## hexagonal BN, +1% isotropic strain within the (0001) plane
BLYP results
effective mass of electrons: 0.53 m0

## Ga₃AlP₃As (Cm, #8), (010)-plane biaxial strain: +3%, cell clamped out of plane
PBEsol results
effective mass of electrons: 0.08 m0

## Sr₂WO₅ (C2/m, #12)
PBEsol results
effective mass of electrons: 0.73 m0

## Cs₂PbSnCl₆ (P4/mmm, #123), strained +2.25% in shear between [110] and [001]
vdW-DF-cx results
remark: doubtful: the result may have an error that comes from the set-up or the analysis
effective mass of electrons: 0.26 m0

## monoclinic HfO2 (P21/c), +2% biaxial strain in the (001) plane
PBEsol results
effective mass of electrons: 1.49 m0

## GeSc₂Te₄ (I4̄m2, #119)
PBE results
remark: doubtful: the gap is so narrow that the bands may be inverted
effective mass of electrons: 0.41 m0

## GeSi₂O₆ (C2, #5), -2.4% strain applied along the [100] axis
PBE+D3(BJ) results
effective mass of electrons: 0.66 m0

## Ge7Si3 (R3m), -0.8% biaxial strain in the (10-10) plane
PBE results
remark: doubtful
effective mass of electrons: 0.12 m0

## LaCN₂Cl (P2₁/m, #11), +3% isotropic strain within the (001) plane
PBEsol results
effective mass of electrons: 2.07 m0

## Pb₂ZrTiO₆ (Pmm2, #25)
mBJ results
remark: doubtful
effective mass of electrons: 1.44 m0

## GeO₂ (C222₁, #20), +2% isotropic strain within the (001) plane
PBEsol results
effective mass of electrons: 0.49 m0

## Mg₂Cd₄S₃Se₃ (P3m1, #156), pressurized to 2 GPa
r2SCAN results
effective mass of electrons: 0.18 m0

## ZnSiN₂ (R3m, #160)
PBEsol results
effective mass of electrons: 0.22 m0

## Pb2ZrSnO6 (P4/mmm), at 4 GPa
r2SCAN results
effective mass of electrons: 0.29 m0

## Zn₂SnGeN₄ (Pc, #7), -1% isotropic strain within the (010) plane
PBE results
effective mass of electrons: 0.10 m0

## CdSnGe₂O₇ (C2, #5), -2.4% isotropic strain within the (001) plane
PBEsol results
effective mass of electrons: 0.25 m0

## Ga₂AlAs₃ (Cm, #8)
MS2 results
effective mass of electrons: 0.08 m0

## hexagonal La₂O₃ (P3̄m1, #164)
PBEsol results
remark: doubtful
effective mass of electrons: 1.27 m0

## InTe, atomically thin sheet, keeping the InSe lattice
PBE results
effective mass of electrons: 0.34 m0

## PbCaZr₂O₆ (P4/mmm, #123)
SCAN results
effective mass of electrons: 0.70 m0

## ordered Sn₀.₅Si₀.₅O₂ (P2₁, #4)
r2SCAN+D3(BJ) results
effective mass of electrons: 0.54 m0

## TiSnS₂Se₂ (P3m1, #156)
LAK results
remark: doubtful: the gap is so narrow that the bands may be inverted
effective mass of electrons: 0.97 m0

## ferroelectric LiNbO₃, -2% strain applied along the [11̄00] axis
AM05 results
remark: doubtful
effective mass of electrons: 1.35 m0

## CdZnTe2 (P3m1), -1% uniaxial strain along [11-20]
rev-vdW-DF2 results
effective mass of electrons: 0.05 m0